Computed values

amorphous In-Ga-Zn oxide (In:Ga:Zn = 1:2:1), O atom (bonded to 3 In and 1 Zn; 2.69 Å from the defect) at interstitial H (charge -1; as a hydroxyl; nearest metals Ga at 2.3 Å, In at 2.5 Å, Ga at 2.6 Å, In at 2.8 Å and Ga at 2.9 Å) | DFT (r2SCAN) (remark: such values missed their lab check; a learned potential made the glass; it may ionize in a larger cell; metals trap two of the electrons, and in HSE06 such forms are almost never as stable as charge +1; includes a lasting rearrangement of the glass) | quadrupole coupling C_Q of ¹⁷O: 2.37 MHz | field-gradient asymmetry η: 0.73
HfO2-on-SiO2 dielectric stack on the (110) surface of silicon, O atom (bonded to 1 Si at 1.60 Å and 1 Hf at 1.94 Å with an angle of 142°; 3.3 Å from the defect's centre; 1.3 Å into the amorphous SiO2 from the SiO2/HfO2 interface nearest the channel's lower face) at interstitial H (charge -1; 2.3 Å into the amorphous SiO2 from the SiO2/HfO2 interface nearest the channel's lower face) in a stack | HSE06 ΔSCF (remark: atoms' shifts narrowly missed their lab check; one small model of the interface; a bond of the stack has broken) | core-level O 1s binding-energy shift (relative to the mean line inside the amorphous SiO2 on the channel's upper face without the defect): -1.29 eV
a-Ga-Zn-O (cation ratio Ga:Zn = 1:5), Zn atom (bonded to 4 O; 3.33 Å from the defect) at interstitial H (charge -1; as H on metal; nearest metals Zn at 1.7 Å, Zn at 1.8 Å, Zn at 2.6 Å, Zn at 3.3 Å and Zn at 3.3 Å) | DFT (r2SCAN) (remark: not checked against measurements; a learned potential made the glass; usually not the lowest form at this charge; without the cell's charged background, about 0.2 eV higher per unit of positive charge; with the core hole its sign may differ) | initial-state Zn 1s binding-energy shift (relative to its element's mean in the defect-free film): 0.07 eV | initial-state Zn 1s binding-energy shift (relative to the same atom without the defect): 0.01 eV
the reaction SiH3OC(CF3)(CHC(CF3)(O))* → SiH2OC(CF3)(CHC(CF3)(O))* + H* on Cu(111) | RPBE//rev-vdW-DF2 (remark: not checked against measurements) | reaction energy (each species adsorbed separately): -1.15 eV
TiN (Fm-3m), copper replacing nitrogen (Cu_N), chemical potentials bounded by the elemental phases or spontaneous vacancy formation, competing compounds not considered | PBEsol on r2SCAN geometries (remark: not checked against measurements) | solution energy (Ti-rich, Cu from bulk Cu): 3.43 eV | solution energy (N-rich, Cu from bulk Cu): 5.97 eV
the gas-phase reaction SrEt2 → SrEt + Et | a collision-limit estimate on r2SCAN-D4//PBE0-D3(BJ) (remark: not checked against measurements) | log10 of an upper bound on the high-pressure rate constant in s⁻¹ (200 °C): 1.4 | log10 of an upper bound on the high-pressure rate constant in s⁻¹ (300 °C): 4.4 | log10 of an upper bound on the high-pressure rate constant in s⁻¹ (400 °C): 6.6
a-InGaZnO (In:Ga:Zn = 3:2:1), Ga atom (neighbours O at 1.82, 1.87 and 1.94 Å; nearest metal Zn at 2.80 Å; 2.2 Å from the defect) with the most spin in its sphere at an O vacancy (charge +1; the missing O was bonded to 1 In and 2 Ga; nearest metals In at 2.1 Å, Ga at 2.2 Å, Ga at 2.4 Å, Ga at 3.2 Å and In at 3.8 Å) | DFT (r2SCAN) (remark: a learned potential made the glass; this form is never the stable one in HSE06) | net s spin on the atom (in its PAW sphere): 0.161 electrons | net p spin on the atom (in its PAW sphere): 0.129 electrons | net d spin on the atom (in its PAW sphere): -0.002 electrons
TiAl (P4/mmm), coherent twin boundary on (111), under 2% compressive biaxial strain in the plane | PBEsol on r2SCAN geometries (remark: not checked against measurements) | fault energy: 82.3 mJ/m²
a-Al2O3 with an OH site density of 7.2 sites/nm², MoOF4 adsorbed, A = 1.11 nm² per cell | transition-state theory on optB88-vdW//r2SCAN+rVV10 (remark: not checked against measurements; one patch of a glass that a learned potential made; the reference surface relaxed to a lower form; the slab has a lower form) | Arrhenius activation energy of molecular desorption (250 °C): 1.83 eV | log10 of the rate constant of molecular desorption in s⁻¹ (150 °C): -4.3 | log10 of the rate constant of molecular desorption in s⁻¹ (250 °C): -0.1 | log10 of the rate constant of molecular desorption in s⁻¹ (350 °C): 2.7 | log10 of the rate constant of molecular desorption in s⁻¹ (450 °C): 4.7
IrO2(110) (clean surface), surface O atom (bonded to 3 Ir; 2.4 Å below the surface's top heavy atom; one of 6 alike) | r2SCAN on r2SCAN+rVV10 geometries (remark: the thin slab distorts) | Bader charge of O (ground state): -0.88 e | Bader charge of O (with the core hole, counting its charge): -0.64 e
reaction Ir(cod)Cp(g) + 13 HCOOH(g) → Ir(s) + 26 CO(g) + 43/2 H2(g), cod: 1,5-cyclooctadiene | optB88-vdW//rev-vdW-DF2 (remark: this method missed its lab check, putting depositions too far uphill) | electronic reaction energy: 29.32 eV | reaction free energy with each gas at 1 bar (200 °C): 1.28 eV | reaction free energy with each gas at 1 bar (300 °C): -3.39 eV | reaction free energy with each gas at 1 bar (400 °C): -8.10 eV
anatase TiO2 with 5 Sn for Ti in 8 formula units, one quasi-random cell, stress-free, space group P2 | HSE06 on r2SCAN+rVV10 geometries (remark: not checked against measurements) | computed band gap: 4.65 eV